Calculated properties

formula; symmetry; case; theory; remark; result
initially bare Ru(10-10), after adsorbing 2.2 H per nm²; -; reaction H(g) → H(surface), 0.92 nm² cell; rev-vdW-DF2//r²SCAN+rVV10; "r2SCAN+rVV10 missed its lab check; its electronic state is in doubt; r2SCAN+rVV10's magnetism here may be an artefact"; ΔEr averaged over coverage from 0 to this value -2.98 eV
AlCl on Al/Rh-terminated RhAl(110) with 7.9 preadsorbed P atoms/nm²; -; simulation cell of 1.01 nm² in the surface plane; rev-vdW-DF2; "the surface itself rearranges; the layer rearranges into a lower form than its reference; the search may have missed a lower arrangement of the layer"; "minimum bond length from adsorbed-species aluminum to surface phosphorus 2.41 Å; minimum bond length from adsorbed-species aluminum to surface rhodium 2.59 Å; shortest bond from adsorbate Al to surface Al 2.86 Å; Al-Cl bond length of the adsorbed species 2.14 Å"
NbAs; I4₁md; suspended (112)-oriented film, 1.13 nm in thickness,, 10-atomic-layer slab with inequivalent surfaces, ordered N overlayer adsorbed on the Nb-terminated top at a coverage of 3.2 atoms nm⁻², current in the [11̄0] direction at 300 K; PBEsol + non-self-consistent spin-orbit coupling on rescaled r²SCAN geometries; "not checked against measurements; functionals differ widely on its moments"; "ballistic Landauer conductance per unit width at μ − EF = -0.2 eV 2.42 G₀/nm; ballistic Landauer conductance per unit width at μ − EF = -0.1 eV 1.84 G₀/nm; ballistic Landauer conductance per unit width at μ − EF = +0.1 eV 2.25 G₀/nm; ballistic Landauer conductance per unit width at μ − EF = +0.2 eV 2.35 G₀/nm"
α-Al₂O₃; -; aluminum-site beryllium (Be(Al)), charge 0, spin 1/2, about C1 symmetry, nucleus: Al with 6 O at 1.82 to 1.97 Å, 1.87 Å from the atom with the most spin; DFT-HSE06; the isotropic part lacks core polarization; "isotropic ²⁷Al HFCC -25.1 MHz; ²⁷Al dipolar hyperfine coupling b (A∥ = a_iso + 2b) 1.19 MHz"
HfZrO₄; Pc; hydrogen-carbon pair (Hᵢ–C(O)), O site, 2 Hf + 1 Zr neighbours at a mean 2.11 Å, net moment 1 μB at charge 0 and 0 μB at charge -1, metastable form at charge -1; DFT-r2SCAN; "one charge is never the lowest (negative U); the host also self-traps holes; from an extrapolated curve; such barriers missed their lab check, and real ones can be far lower"; classical hole capture barrier at charge -1 from the configuration coordinate diagram 0.38 eV
amorphous Ga-Zn mixed oxide with a molar Ga-to-Zn ratio of 5:1; -; "O atom (bonded to 3 Ga; 2.87 Å from the defect) at two interstitial H from a split H2 (charge 0; as one H on metal and a hydroxyl; the metals nearest to either H are Ga at 1.6 Å, Ga at 2.4 Å, Ga at 2.5 Å, Zn at 2.8 Å and Ga at 3.0 Å)"; HSE06 on r²SCAN geometries; "such values missed their lab check; a learned potential made the glass"; ¹⁷O QCC (C_Q) 5.30 MHz
H₂ on Ir(211) in the presence of preadsorbed acac (2.2 ligands/nm²); -; 1.82 nm² cell, acac: acetylacetonate; rev-vdW-DF2; it may split as it lands; internal H-H bond length of the adsorbate 0.75 Å
amorphous Ga-Zn oxide (Ga:Zn = 2:1); -; "O atom (bonded to 2 Ga and 1 Zn; 3.29 Å from the defect) at an O vacancy holding two H (charge 0; as two H on metals; the missing O was bonded to 3 Ga; nearest metals Ga at 1.8 Å, Ga at 2.1 Å, Ga at 2.2 Å, Zn at 3.4 Å and Ga at 3.5 Å)"; DFT-r2SCAN; "not checked against measurements; a learned potential made the glass; with the core hole its sign may differ"; "O 1s binding energy shift in the initial-state approximation, relative to the O mean in the pristine film -0.14 eV; initial-state O 1s core-level binding energy shift relative to the same atom in the defect-free structure 0.06 eV"
clean Al(111) surface; -; "surface Al atom (bonded to 9 Al, and to Cl of the adsorbate; 0.1 Å above the adsorbate-free surface's top heavy atom) beside reacted Si2Cl6 (split into Cl5Si2 (on Al) and Cl (on Al)), 0.91 nm⁻² coverage"; PBEsol ΔSCF on r²SCAN+rVV10 geometries; "its lab check passed, but had no case like this; other products may be lower"; "Al 2p3/2 binding energy (referenced to the Fermi level, calibrated to one measured line) 72.99 eV; aluminum 2p3/2 core-electron binding energy shift (ΔCEBE) from the same level in the substrate 0.35 eV"
F dopant at the O site of amorphous In-Ga-O with cation ratio In:Ga = 1:1; -; threefold O site in the pristine host with Ga at 1.83 Å and In at 2.09 and 2.10 Å, EF = EC, ½F₂ and ½O₂ as references; DFT-HSE06; "a learned potential made the glass; not checked against measurements; one site in one model; includes a lasting rearrangement of the glass"; defect formation energy, q = +1 -0.96 eV
TaN; P6̄2m; sodium impurity atoms dissolved, Δμi ≤ 0 and vacancy E_f ≥ 0 as the only bounds on the rich limits, no limits from other compounds; optB86b-vdW on r²SCAN geometries; "the same calculation in r2SCAN missed its lab check; may not be converged with the cell's size; this route is in doubt"; "equilibrium activation energy for diffusion by the Ta vacancy mechanism, relative to its most stable site (Ta-rich limit) 7.30 eV; equilibrium Ea for Ta-vacancy-assisted diffusion from the ground-state site, N-rich 4.62 eV"
O-vacancy defect with NH added, near the a-HfO₂/a-SiO₂ heterointerface; -; 0.3 Å into the a-HfO₂ from interface 1; DFT-r2SCAN; "one site in one model; shallow levels aren't counted; includes a wider rearrangement of the stack"; "lowest-formation-energy charge state with the Fermi level at the valence band edge of amorphous HfO₂ 2 e; stable charge state with the Fermi level at the conduction band minimum of a-HfO₂ -2 e"
MgO; -; magnesium-site lithium (Li(Mg)), charge +1, spin 1, about Cs symmetry, nucleus: O with 6 Mg at 2.08 to 2.14 Å, 2.95 Å from the atom with the most spin, mean of 2 alike; r²SCAN on HSE06 geometries; HSE06, which gave the structure, may spread the hole too far; "¹⁷O quadrupolar coupling constant CQ -0.78 MHz; Voronoi spin population of the atom 0.044 electrons"
Ge-Si bond breaking by F⁻(aq) in SiGe modeled as a GeH₂(SiH₃)-SiH₃ cluster; -; with 2 extra water molecules treated explicitly, 1 mol L⁻¹ etchant, direct pathway involving no adduct; DLPNO-CCSD(T)/CBS//B3LYP-D4 plus ωB97M-V/SMD solvation; "this method missed its lab check; ωB97M-V's barriers for Ge and SiGe are far above those from measured etch rates"; "overall free-energy barrier ΔG‡ (25 °C, largest climb from the reactants or any earlier minimum) 172.4 kJ/mol; log10 of the pseudo-first-order Eyring rate constant per bond in s⁻¹ at 25 °C and 1 mol/L etchant -17.4"
Re; P6₃/mmc; vacancy-trapped oxygen, O coordinated by 3 Re, vacancy formation energy included, O referenced to gas-phase O₂; PBEsol on rescaled r²SCAN geometries; not checked against measurements; "E_sol (no ZPE) 1.29 eV; dissolution energy with r2SCAN zero-point correction 1.33 eV"
beta-Si₃N₄; -; silicon-site indium (In(Si)), q = -1; PBEsol (partly with r²SCAN force constants) + T-matrix; "not checked against measurements; the defect's scattering is probably a little low; a charged defect's resonance can depend on the cell's size; this method makes the pure crystal's conductivity far too high"; lowest resonant phonon-scattering frequency, sharp or broad, from the scattering phase shifts 3.4 THz
yttrium interfacial diffusion at the coincidence-lattice interface of Rh(111) against Al-terminated Al₂O₃(0001) in its α phase; -; commensurate 3:1 interface supercell, rotated 30°, Al₂O₃ strained -2.2%/-2.2%; RPBE; "the same calculation in r2SCAN missed its lab check; an idealized interface; the cell's two interfaces act on each other across the thin layer"; "sum of migration energy along [1̄01] and any defect formation energy 2.03 eV; sum of migration energy along [12̄1] and any defect formation energy 2.03 eV; change in diffusion activation energy from bulk to boundary (direction of lowest activation energy) -0.87 eV; activation energy in the easiest direction minus the bulk value, plus the segregation energy -2.93 eV"
SiC; F4̄3m; constant hydrostatic P = −2 GPa, tension ∥ [100], other σij relaxed, σ and ε referenced to the state under P alone; DFT-r2SCAN; not checked against measurements; "ideal strength in tension (first peak of the true stress vs. strain curve) 94.8 GPa; engineering tensile strain at peak stress 35 %"
amorphous Ga-Zn mixed oxide with a molar Ga-to-Zn ratio of 1:1; -; "Ga atom (neighbours O at 1.85, 1.92 and 1.96 Å; H at 1.54 Å; nearest metal Ga at 2.91 Å; 1.54 Å from the defect) at interstitial H (charge -1; as H on metal; nearest metals Ga at 1.5 Å, Zn at 2.8 Å, Zn at 2.9 Å, Ga at 3.1 Å and Ga at 3.2 Å)"; DFT-r2SCAN; "such values missed their lab check; a learned potential made the glass; usually not the lowest form at this charge"; "⁷¹Ga NMR quadrupolar coupling parameter C_Q -38.1 MHz; EFG tensor asymmetry 0.37"
the reaction Ir(CH2CHCH2)* → Ir* + CH2CHCH2* on Si-terminated IrSi(011) (axes b < a < c) precovered with 15.3 Si per nm²; -; 1.57 nm² cell; RPBE//rev-vdW-DF2; "the surface itself rearranges; the layer is metastable; the clean surface was searched harder than the layer; no saddle was found on the path; the top lies below the separated reactants or products"; difference in the proposed energy profile's maximum, precovered minus clean surface, with the gas phase as energy zero -2.95 eV
gaseous Cu(Me-amd)2; -; name: bis(N,N'-dimethylacetamidinato)copper; G0W0@ωB97X-D3(BJ)//ωB97X-D3(BJ); not checked against measurements; "electron binding energy of occupied level 31, numbered downward from the highest with degenerate levels taken together 15.8 eV; electron binding energy of occupied level 32, numbered downward from the highest with degenerate levels taken together 15.8 eV; electron binding energy of occupied level 33, numbered downward from the highest with degenerate levels taken together 16.0 eV; electron binding energy of occupied level 34, numbered downward from the highest with degenerate levels taken together 16.1 eV; electron binding energy of occupied level 35, numbered downward from the highest with degenerate levels taken together 16.9 eV; electron binding energy of occupied level 36, numbered downward from the highest with degenerate levels taken together 20.8 eV"
polar orthorhombic (Pca21) Hf0.5Zr0.5O2 with Sc on 12.5% of the cation sites and Mo on 6.25% of the cation sites; -; stress-free, one quasi-random Hf13Zr13Sc4Mo2O64 cell, single domain, axis 1 the long one and 3 along the polarization as counted from fluorite; DFT-PBEsol; not checked against measurements; "piezoelectric charge coefficient (d33) -2.6 pm/V; piezoelectric charge coefficient (d31) -5.6 pm/V; piezoelectric charge coefficient (d32) -2.7 pm/V; piezoelectric charge coefficient (d15) -5.9 pm/V; piezoelectric charge coefficient (d24) 8.7 pm/V; thin-film piezoelectric coefficient d33,f along c, substrate-clamped -4.86 pm/V"
HF₂⁻ attack on Si(OH)₃-OH in aqueous solution with Si–O bond cleavage; -; 4 extra explicit H2O, [etchant] = 1 M, associative alternative to the lowest pathway found; r²SCAN-D4/SMD//B3LYP-D4; this method missed its lab check; overall free-energy barrier ΔG‡ (25 °C, largest climb from the reactants or any earlier minimum) 54.6 kJ/mol
silicon-assisted abstraction MoO₂I₂* + Si* → MoO₂I* + SiI* on Mo(321) precovered with 5.4 Si per nm²; -; simulation cell of 1.11 nm² in the surface plane; optB88-vdW//rev-vdW-DF2; "the same calculation in rev-vdW-DF2 missed its lab check on clean surfaces' barriers; it may split as it lands"; E_act vs. separately adsorbed reactants 0.75 eV
hydroxylated bixbyite Y₂O₃(111) surface with 3.1 bridging OH groups per nm²; -; "C atom (in C5H7O2; bonded to O and 2 C; one of 2 alike) of reacted acetylacetone (enol) (split into C5H7O2 (on Y) and H (on O)), 0.52 nm⁻² coverage"; PBEsol ΔSCF on r²SCAN+rVV10 geometries; "not checked against measurements; other products may be lower; less sure, as electrons probably drifted into a level that the hole pulls down"; C 1s binding energy shift referenced to the C bonded to O and 2 C in gas-phase Hacac, C-O bond length 1.25 Å, C-C bond lengths 1.43 to 1.50 Å -1.74 eV
bilayer of WSiGeN4 (N-Si-N-W-N-Ge-N from the bottom) in AbBcBbA BcCaCcB stacking; -; registry given bottom first, anions in caps; optB86b-vdW; not checked against measurements; "valence band maximum with respect to the top-surface vacuum level -5.670 eV; EC − E_vac,top -4.391 eV"
aqueous [Ce(H₃SiO₄)(H₂O)₇]³⁺ + e⁻ → [Ce(H₃SiO₄)(H₂O)₇]²⁺; -; ligand, in any protonation state: silicate; PBE0-D3(BJ)/SMD//B3LYP-D4 with no outer waters and a literature proton hydration energy; "the same calculation in ωB97M-V/SMD missed its lab check; the method's mean absolute error on like measurements is 0.38 V"; standard potential E° vs. SHE 1.99 V
Si₂₇C₁₈O₄₅H₅₄ model of porous organosilicate glass (SiCOH) with two methyls for every three silicon atoms; -; reaction Si-CH3 + HBr → Si-Br + CH4 of one molecule with one Si-CH3 bond, for the bond with the lowest-lying transition state identified; PBE0-D3(BJ) on r²SCAN+rVV10 geometries; "barely checked against measurements; the glass is a bond-switching model; probably about 0.2 eV too low, to judge by coupled cluster on molecules"; barrier to reaction from the molecule's energetically most favourable state beside the bond 1.73 eV
monoclinic ZrO₂(1̄11) hydroxylated to 4.5 bridging OH/nm²; -; reaction O-H* + Ti(OiPr)4 → O-Ti(OiPr)3* + iPrOH (first ligand exchange), periodic cell with a 1.33 nm² cross section; HSE06-D3(BJ)//r²SCAN+rVV10; -; slab LUMO energy relative to vacuum after the reaction step (any gaseous product removed) -1.41 eV
hexagonal La₂O₃; -; lanthanum-site nickel (Ni(La)), total magnetic moment 4 μB for q = +1 and 3 μB for q = 0; DD-r²SCAN; "the same atoms are lower as another defect; the host also self-traps holes; such values missed their lab check"; "Eem^vert (h⁺ capture, initial q = 0) 0.18 eV; vertical photoionisation energy for hole release from charge state +1 2.44 eV"
amorphous indium gallium zinc oxide with an atomic ratio of In:Ga:Zn = 1:4:1; -; O atom (neighbours Ga at 1.81 Å (which has 4 O), Ga at 1.86 Å (5 O), In at 2.38 Å (6 O)), defect-free, melt-quenched sample 8, broadened by 1 eV, energy scale aligned to the experimental peak of ZnO; r²SCAN with half a core hole; "not checked against measurements; a learned potential made the glass"; "O K-edge XANES peak height (absolute cross section, peak 1 of 3) 1.23 Mb; X-ray absorption cross-section σ at the 2nd of 3 O K-edge peaks 1.02 Mb; O K-edge XANES intensity at the top of peak 3 of 3 (as a cross section) 0.66 Mb"
amorphous indium gallium zinc oxide with an atomic ratio of In:Ga:Zn = 3:1:1; -; "O atom (bonded to 4 In; 3.39 Å from the defect) at an O vacancy (charge 0; the missing O was bonded to 3 In; nearest metals In at 1.7 Å, In at 1.9 Å, In at 2.0 Å, In at 3.6 Å and Zn at 3.7 Å)"; HSE06 on r²SCAN geometries; "such values missed their lab check; a learned potential made the glass"; ¹⁷O QCC (C_Q) -1.47 MHz